Calculated properties

Compound & Space group & Case & Method & Result \\
\hline
tetragonal Sr2Au5Ga2 & P4/mmm & - & r2SCAN & atomic volume 21.8 Å^3/atom \\
orthorhombic CePtIn4 & Cmcm & - & r2SCAN & average QTAIM charge of Ce 1.40 e; average QTAIM charge of Pt -1.48 e; average QTAIM charge of In 0.02 e \\
triclinic BaLaCuRuO6 & P1 & - & HSE06 & calculated bandgap 2.49 eV \\
K3Ce2ScSe6 & C2/m & - & r2SCAN+rVV10 & electric field gradient (EFG) V_zz at scandium nuclei 0.057 ×10²¹ V/m²; asymmetry parameter η of the Sc EFG tensor 0.35; abs(C_Q) for Sc 0.303 MHz; highest nuclear quadrupole resonance frequency of scandium 0.064 MHz \\
InSb3 & Amm2 & 121Sb Mössbauer spectrum & r2SCAN+rVV10 & ⟨δ⟩ relative to InSb -1.90 mm/s \\
Na15Pb4 & I-43d & - & r2SCAN & net magnetization 0.04 μB/atom \\
Cd2RhO4 & Pbam & - & HSE06 & calculated bandgap 0.78 eV \\
orthorhombic Fr2AgAs & Cmcm & - & r2SCAN+rVV10 & electron DOS effective mass 0.30 m_0; 300 K effective density of conduction-band states N_C 4.2e+18 per cm³; energy separation to the next conduction band 0.13 eV; hole effective mass m_h* 1.2 m_0; density of states effective mass of holes 1.2 m_0; effective density of states for holes at room temperature 3.3e+19 per cm³ \\
monoclinic C21H12OS2 & P2/c & - & r2SCAN+rVV10 shifted to the HSE06 gap & calculated absorption onset energy minus bandgap 0.08 eV; optical absorption edge at 10 μm⁻¹ (direct transitions only) 3.06 eV; maximum theoretical PV efficiency for a 0.5-micrometer-thick absorber (direct absorption only) 26.0 % \\
triclinic C12H24MnN10O8 & P-1 & - & r2SCAN+rVV10 & formation energy relative to the convex hull 184 meV per atom; cohesive energy of the solid 4.48 eV per atom; mass density 1.62 g/cc \\
monoclinic Ca2CoF6 & P2_1/c & - & r2SCAN+U & band gap pressure coefficient -22.5 meV/GPa; calculated band gap volume deformation potential 0.76 eV; calculated hydrostatic deformation potential of the lowest direct gap (dE/d ln V) 0.76 eV; log-log slope of magnetic moment versus volume -0.02; B 33.8 GPa \\
monoclinic C12H6O2Br4 & C2 & - & r2SCAN+rVV10 & formation energy relative to the convex hull 241 meV per atom; cohesive energy of the solid 5.03 eV per atom; mass density 2.59 g/cc \\
tetragonal BaPdCuGa2 & P4/nmm & - & r2SCAN & ⟨V_Bader⟩(Ba) 25.9 Å3; ⟨V_Bader⟩(Pd) 21.7 Å3; ⟨V_Bader⟩(Cu) 19.6 Å3; ⟨V_Bader⟩(Ga) 19.3 Å3 \\
cubic ordered Ba0.25Ca0.75F2 & Pm-3m & - & r2SCAN & incompressibility 80 GPa \\
monoclinic Tl2Y2US6 & C2/m & - & r2SCAN+rVV10 & formation energy relative to the convex hull 31 meV per atom; cohesive energy of the solid 5.16 eV per atom; mass density 5.46 g/cc; formation energy with SOC -1.694 eV per atom \\
tetragonal MgZr2Al & P4/mmm & - & r2SCAN & G-modulus 38.5 GPa; elastic modulus 99.7 GPa; Poisson ratio (ν) 0.30; mass density 4.65 g/cc; B 81.4 GPa; Ranganathan–Ostoja-Starzewski anisotropy index 2.3 \\
orthorhombic AuSn5 & Cmmm & Mössbauer hyperfine parameters of 119Sn & r2SCAN & average isomer shift relative to CaSnO3 or SnO2 2.87 mm/s \\
orthorhombic Sr2Zn3Ge & Fmmm & - & r2SCAN & plasma frequency 2.83 eV; √⟨v_F²⟩ 4.27 ×10⁵ m/s; bulk resistivity × electron mean free path 29.8 ×10⁻¹⁶ Ω m²; lowest plasma frequency ω_p 1.61 eV; max. plasma freq. 3.29 eV; ρλ along the most favorable axis 22.1 ×10⁻¹⁶ Ω m² \\
monoclinic Pd4Pt3Ga & C2/m & - & r2SCAN & absorption cross section per unit volume of a small sphere in water from 400 to 700 nm 16 μm²/μm³; absorption cross section per unit volume of a small sphere in water from 700 to 1350 nm 3.3 μm²/μm³ \\
CsPt(HF2)F4 & C2 & - & r2SCAN + spin-orbit coupling & hole-band spin splitting 40 meV; spin-orbit-induced spin splitting in the conduction band 0.00 meV \\
triclinic C26H24Cl2CoN8O10S2 & P-1 & - & r2SCAN+rVV10 & abs(C_Q) for S 24.9 MHz; highest nuclear quadrupole resonance frequency of sulfur 12.9 MHz; electric field gradient (EFG) V_zz at chlorine nuclei 1.13 ×10²¹ V/m²; asymmetry parameter η of the Cl EFG tensor 0.23; abs(C_Q) for Cl 2.22 MHz; highest nuclear quadrupole resonance frequency of chlorine 1.12 MHz \\
SnS2 & R-3m & - & r2SCAN+rVV10 & electron effective mass 0.54 m_0 \\
cubic Ta3CoGa2C & Fd-3m & - & r2SCAN & partial DOS of Ta 5d states at E_F per eV and Ta atom 0.45; partial DOS of Co 3d states at E_F per eV and Co atom 0.89; partial DOS of Ga 4s states at E_F per eV and Ga atom 0.007; partial DOS of Ga 4p states at E_F per eV and Ga atom 0.065; partial DOS of C 2p states at E_F per eV and C atom 0.096 \\
triclinic C24H20CuN14O6 & P-1 & - & r2SCAN+rVV10 & site-projected magnetic moment of Cu 0.66 μ_B \\
tetragonal HfNi4 & P4/mmm & - & r2SCAN & net magnetization 0.15 μB/atom \\
monoclinic Sc4CoGa & C2/c & - & r2SCAN & electric field gradient (EFG) V_zz at cobalt nuclei -2.70 ×10²¹ V/m²; asymmetry parameter η of the Co EFG tensor 0.11; abs(C_Q) for Co 27.4 MHz; highest nuclear quadrupole resonance frequency of cobalt 5.87 MHz; electric field gradient (EFG) V_zz at gallium nuclei 7.39 ×10²¹ V/m²; asymmetry parameter η of the Ga EFG tensor 0.41 \\
ScCmO4 & P4/mmm & - & r2SCAN & bare Drude plasma energy 2.78 eV; lowest principal unscreened plasma frequency 2.63 eV; lowest plasmon frequency 8.28 eV; α_s (opaque sample) 69 %; visible light transmission (VLT) through a 10 nm film 64 %; hyperbolic window width 0.00 eV \\
orthorhombic Y3MgIr2PdZn2 & Amm2 & - & r2SCAN & elastic stiffness C44 33.9 GPa; elastic stiffness C55 48.5 GPa; elastic stiffness C66 50.3 GPa \\
orthorhombic ScMg5Pt6 & Cmmm & - & r2SCAN & plasma frequency 5.89 eV; √⟨v_F²⟩ 9.73 ×10⁵ m/s; bulk resistivity × electron mean free path 14.2 ×10⁻¹⁶ Ω m²; lowest plasma frequency ω_p 4.80 eV; max. plasma freq. 7.28 eV; ρλ along the most favorable axis 9.35 ×10⁻¹⁶ Ω m² \\
kermesite (Sb2OS2) & P-1 & - & HSE06 & calculated bandgap 1.96 eV \\
tetragonal Ca3Au2 & P4/mbm & - & r2SCAN & bare Drude plasma energy 3.67 eV; lowest principal unscreened plasma frequency 3.44 eV; lowest plasmon frequency 3.81 eV; width Δ(ħω) of the transparency band above the plasmon 0.00 eV; plasmonic quality factor −ε_1/ε_2 at 633 nm 1.1; α_s (opaque sample) 31 % \\
Ag2In2Te3S & C2 & - & r2SCAN+rVV10 shifted to the HSE06 gap & n (λ = 589 nm, E nearly ⊥ bc) 3.30; refractive index at 589 nm for light polarized along b 3.34; n(589 nm) at 6° from c 3.36 \\